Calculated properties

Calculations on a zinc atom occupying a magnesium lattice site (Zn_Mg) in MgHf2N3I (space group P4/mmm, No. 123) (1 in 4) with DFT-PBE yield an energy of substitution of 2.26 eV.
With SCAN, we obtain for an antimony atom occupying a silicon lattice site (Sb_Si) (site 1 of 3) in GeSi9 (space group I-4, No. 82) (1 in 27) (remark: doubtful: it includes the strain energy of another functional's geometry) an energy of substitution of 1.19 eV.
Calculations on a mercury atom occupying a gallium lattice site (Hg_Ga) in InGaZnO4 (IGZO) (space group R3m, No. 160) (1 in 4) with PET-OMat-S (machine-learned potential) yield an energy of substitution of 5.40 eV.
Calculations on Te substituting for Se (site 3 of 5) in Cd6SSe5 (space group P3m1) (1 in 15) with PET-MAD-S 1.6+D3(BJ) (machine-learned potential) yield an energy of substitution of 0.53 eV.
Calculations on a boron atom occupying a carbon lattice site (B_C) in Hf3CN2 (space group P-3m1, No. 164) (1 in 4) with DFT-PBEsol yield an energy of substitution of 1.03 eV.
Calculations on a sulfur atom occupying a nitrogen lattice site (S_N) (site 2 of 2) in β-tin nitride (space group P63/m, No. 176) (1 in 16) with PBE+D3(BJ) (remark: doubtful: it includes the strain energy of another functional's geometry) yield an energy of substitution of -0.79 eV.
Calculations on a selenium atom occupying a nitrogen lattice site (Se_N) (next to 6 W) in Ta2W2CN3 (space group P3m1, No. 156) (1 in 12) with DFT-PBE (remark: doubtful: it includes the strain energy of another functional's geometry) yield an energy of substitution of 4.56 eV.
With MACE-MPA-0 (machine-learned potential), we obtain for C substituting for N (next to 4 Ga) in Ga4AlN5 (space group I-4) (1 in 15) an energy of substitution of 2.62 eV.